DFT results

Ba-Pt-Zn compound BaPtZn₂ in Cmcm
functional: r²SCAN
elastic constant (C44): 18.5 GPa
elastic constant (C55): 34.8 GPa
elastic constant (C66): 18.7 GPa

perovskite CuSeO₃
functional: r²SCAN
elastic constant (C11): 100 GPa
elastic constant (C12): 40.6 GPa
elastic constant (C13): 7.3 GPa
elastic constant (C22): 143 GPa
elastic constant (C23): 54.3 GPa
elastic constant (C33): 95.5 GPa

YSc4As5 in Immm
functional: r²SCAN
elastic constant (C11): 165 GPa
elastic constant (C12): 33.5 GPa
elastic constant (C13): 68.8 GPa
elastic constant (C22): 197 GPa
elastic constant (C23): 33.9 GPa
elastic constant (C33): 164 GPa

Ta-Co-Ru-Rh compound TaCoRuRh in Pmmm
functional: r²SCAN
elastic constant (C44): 178 GPa
elastic constant (C55): 162 GPa
elastic constant (C66): 170 GPa

bismuth scandium niobium oxide BiSc₂NbO₈ in Cmmm
functional: r²SCAN
elastic constant (C11): 430 GPa
elastic constant (C12): 18.0 GPa
elastic constant (C13): 136 GPa
elastic constant (C22): 317 GPa
elastic constant (C23): 128 GPa
elastic constant (C33): 377 GPa

Zr-Ni-Ir-Ga compound Zr₃NiIr₂Ga₃ in P6̄2m
functional: r²SCAN
elastic constant (C11): 273 GPa
elastic constant (C12): 105 GPa
elastic constant (C13): 149 GPa
elastic constant (C33): 182 GPa
elastic constant (C44): 103 GPa

Mo2Co5Ir in Amm2
functional: r²SCAN
elastic constant (C44): 137 GPa
elastic constant (C55): 110 GPa
elastic constant (C66): 110 GPa

silver gallium tin sulfide AgGaSnS₄ in I4̄
functional: r2SCAN+rVV10
elastic constant (C11): 52.1 GPa
elastic constant (C12): 23.1 GPa
elastic constant (C13): 35.5 GPa
elastic constant (C33): 53.9 GPa
elastic constant (C44): 25.6 GPa
elastic constant (C66): 20.8 GPa

La-Ni-Ir compound LaNi₄Ir in Cmmm
functional: r²SCAN
elastic constant (C44): 77.2 GPa
elastic constant (C55): 74.9 GPa
elastic constant (C66): 66.4 GPa

copper magnesium fluoride CuMgF₅ in C2/c
functional: r²SCAN
elastic constant (C11): 203 GPa
elastic constant (C12): 22.1 GPa
elastic constant (C13): 68.3 GPa
elastic constant (C22): 176 GPa
elastic constant (C23): 49.1 GPa
elastic constant (C33): 161 GPa

hafnium zinc antimonide Hf₅ZnSb₃ in P6₃/mcm
functional: r²SCAN
elastic constant (C11): 235 GPa
elastic constant (C12): 83.2 GPa
elastic constant (C13): 64.0 GPa
elastic constant (C33): 271 GPa
elastic constant (C44): 62.4 GPa

titanium antimonide TiSb in P2₁3
functional: r²SCAN
elastic constant (C11): 209 GPa
elastic constant (C12): 61.5 GPa
elastic constant (C44): 49.4 GPa